DFT results

Ag3VS4 (space group P-43m) by r2SCAN+rVV10 shifted to the HSE06 gap => refractive index extrapolated to infinite wavelength 2.44, electronic contribution to the dielectric constant 5.95, RI at 589 nm 2.93, lowest photon energy with direct absorption coefficient α_dir ≥ 1 μm⁻¹ 2.14 eV, calculated onset–gap separation (E_onset − E_gap) 0.38 eV, lowest photon energy with direct absorption coefficient α_dir ≥ 10 μm⁻¹ 2.40 eV
orthorhombic Ba2ZnBiSb (space group No. 36) by r2SCAN+rVV10 shifted to the HSE06 gap => refractive index extrapolated to infinite wavelength 3.49, electronic contribution to the dielectric constant 12.2, RI at 589 nm 4.28, birefringence Δn at long wavelengths 0.041, Δn(589 nm) 0.267, lowest photon energy with direct absorption coefficient α_dir ≥ 1 μm⁻¹ 0.76 eV
monoclinic Y4N2Te2Se (space group No. 12) by r2SCAN shifted to the HSE06 gap => refractive index extrapolated to infinite wavelength 2.82, electronic contribution to the dielectric constant 7.96, RI at 589 nm 2.85, birefringence Δn at long wavelengths 0.231, Δn(589 nm) 0.716, lowest photon energy with direct absorption coefficient α_dir ≥ 1 μm⁻¹ 1.14 eV
rhombohedral Li6NpO6 (space group No. 166) by r2SCAN shifted to the HSE06 gap => refractive index extrapolated to infinite wavelength 1.78, electronic contribution to the dielectric constant 3.16, RI at 589 nm 1.81, birefringence Δn at long wavelengths 0.071, Δn(589 nm) 0.076, Abbe's number 33
monoclinic Zn2CoAsO6 (space group No. 15) by r2SCAN+U shifted to the HSE06 gap => refractive index extrapolated to infinite wavelength 2.06, electronic contribution to the dielectric constant 4.24, RI at 589 nm 2.12, birefringence Δn at long wavelengths 0.132, Δn(589 nm) 0.151, Abbe's number 26
monoclinic LaIn3Se6 (space group No. 11) by r2SCAN+rVV10 shifted to the HSE06 gap => refractive index extrapolated to infinite wavelength 3.08, electronic contribution to the dielectric constant 9.51, RI at 589 nm 3.47, birefringence Δn at long wavelengths 0.143, Δn(589 nm) 0.125, lowest photon energy with direct absorption coefficient α_dir ≥ 1 μm⁻¹ 1.27 eV
monoclinic ZnMoF6 (space group No. 12) by r2SCAN+U+rVV10 shifted to the HSE06 gap => refractive index extrapolated to infinite wavelength 1.64, electronic contribution to the dielectric constant 2.67, RI at 589 nm 1.66, birefringence Δn at long wavelengths 0.094, Δn(589 nm) 0.100, lowest photon energy with direct absorption coefficient α_dir ≥ 1 μm⁻¹ 2.76 eV
monoclinic Ag2PtBr8 (space group No. 12) by r2SCAN+rVV10 shifted to the HSE06 gap => refractive index extrapolated to infinite wavelength 2.42, electronic contribution to the dielectric constant 5.86, RI at 589 nm 3.39, birefringence Δn at long wavelengths 0.814, Δn(589 nm) 2.515, lowest photon energy with direct absorption coefficient α_dir ≥ 1 μm⁻¹ 2.02 eV